Simulation summary

At the r2SCAN with HSE06's shift level, amorphous Sn₀.₆₄In₀.₂₉Mg₀.₀₇O₁.₇₈₅ (remark: a learned potential made the glass) shows a refractive index n at λ = 633 nm of 2.079. According to r2SCAN+rVV10, amorphous Si₀.₇₈B₀.₂₂O₁.₈₉ (remark: a learned potential made the glass) has a density of 2.144 g/cm³, a Young's modulus (Y) of 54.5 GPa, an average cation coordination of 3.77, an average bond distance of 1.575 Å and a formation energy per atom of -2.88 eV per atom. At the r2SCAN with HSE06's shift level, amorphous Al55Ti45 oxide (remark: a learned potential made the glass) shows a calculated Tauc optical gap of 4.20 eV and a refractive index n at λ = 633 nm of 2.061. At the r2SCAN+rVV10 level, amorphous Al₀.₆₁Mg₀.₃₉OxNy (N/(N+O) = 0.47) (remark: a learned potential made the glass) shows a density of 2.956 g/cm³, a Young's modulus (Y) of 163 GPa, an average cation coordination of 4.24, an average bond distance of 1.939 Å and a formation energy per atom of -2.16 eV per atom. At the r2SCAN with HSE06's shift level, amorphous Ge₁₃Se₃₂Te₅₅ (remark: a learned potential made the glass; this method failed a lab check: Tauc gap, between like materials) shows a calculated Tauc optical gap of 0.799 eV. At the r2SCAN level, amorphous B₂₃Co₄₄Fe₃₃ (remark: a learned potential made the glass) shows a density of 7.842 g/cm³, an average coordination number of 12.2, an average bond distance of 2.420 Å and a formation energy per atom of -0.00718 eV per atom. According to r2SCAN, amorphous Si₀.₉₅H₀.₀₅ (2.312 g/cm3) (remark: a learned potential made the glass) has a static dielectric constant of 16.6. At the r2SCAN level, amorphous Hf₀.₆₅Y₀.₃₅O₁.₈₂₅ (remark: a learned potential made the glass) shows a static dielectric constant of 18.6. At the r2SCAN+rVV10 level, amorphous Si19Ge11Sb8Te62 (remark: a learned potential made the glass) shows a density of 4.869 g/cm³, a Young's modulus (Y) of 18.3 GPa, an average coordination number of 2.70, an average bond distance of 2.623 Å and a formation energy per atom of 0.0224 eV per atom. At the r2SCAN level, amorphous Co56B26Si9Y9 (remark: a learned potential made the glass) shows a density of 6.983 g/cm³, an average coordination number of 11.2, an average bond distance of 2.457 Å and a formation energy per atom of -0.158 eV per atom. According to r2SCAN with HSE06's shift, amorphous Si₀.₇₈H₀.₂₂ (2.319 g/cm3) (remark: a learned potential made the glass; this method failed a lab check: refractive index) has a refractive index n at λ = 633 nm of 4.103. According to r2SCAN with HSE06's shift, amorphous Sn₀.₅₆Si₀.₂₃In₀.₂₁O₁.₈₉₅ (remark: a learned potential made the glass) has a calculated Tauc optical gap of 2.80 eV and a refractive index n at λ = 633 nm of 1.937. According to r2SCAN, amorphous As₉Ge₂₅Se₆₆ (remark: a learned potential made the glass) has a static dielectric constant of 9.34. According to r2SCAN, amorphous Si₀.₆₃H₀.₃₇ (2.173 g/cm3) (remark: a learned potential made the glass) has a static dielectric constant of 12.1. According to r2SCAN with HSE06's shift, amorphous As₁₉Se₈₁ (remark: a learned potential made the glass) has a refractive index n at λ = 1550 nm of 2.748. According to r2SCAN, amorphous Al₀.₆₇Ta₀.₃₃O₁.₈₃ (remark: a learned potential made the glass) has a static dielectric constant of 10.5. At the r2SCAN with HSE06's shift level, amorphous As₁₁Ge₃₇Se₂₅Te₂₇ (remark: a learned potential made the glass; this method failed a lab check: Tauc gap, between like materials) shows a calculated Tauc optical gap of 0.791 eV. According to HSE06, amorphous Si₀.₆₁Mg₀.₃₉O₁.₆₁ (remark: a learned potential made the glass) has a calculated Eg including tail states of 5.58 eV. According to r2SCAN, amorphous Ta₀.₇₇Y₀.₂₃O₂.₂₇ (remark: a learned potential made the glass) has a static dielectric constant of 18.9. According to r2SCAN with HSE06's shift, amorphous As₁₁Ge₁₅S₁₉Se₅₅ (remark: a learned potential made the glass) has a refractive index n at λ = 1550 nm of 2.422. At the r2SCAN with HSE06's shift level, amorphous B₀.₄₄Si₀.₄₂Zr₀.₁₄O₁.₇₈ (remark: a learned potential made the glass) shows a calculated Tauc optical gap of 6.26 eV and a refractive index n at λ = 633 nm of 1.578. At the r2SCAN level, amorphous Ga48Zn23In22Sn7 oxide (remark: a learned potential made the glass) shows a static dielectric constant of 13.4. According to r2SCAN with HSE06's shift, amorphous B66Si19Al15 oxide (remark: a learned potential made the glass) has a calculated Tauc optical gap of 7.56 eV and a refractive index n at λ = 633 nm of 1.477. According to r2SCAN+rVV10, amorphous Si₀.₇₉H₀.₁₅N₀.₀₆ (2.151 g/cm3) (remark: a learned potential made the glass) has a Young's modulus (Y) of 92.4 GPa, an average coordination number of 3.91, an average bond distance of 2.296 Å, a formation energy per atom of 0.142 eV per atom and a pressure P of -0.20 GPa.